Simulation summary

Calculations on C on Al's site next to interstitial O in alpha-Al2O3 (R-3c) (charge +2, C1 symmetry, local vibrational mode: the 4th highest of 5) with r2SCAN yield an angle of the mode eigenvector to the crystallographic c axis at the defect's oxygen atom of 84 degrees.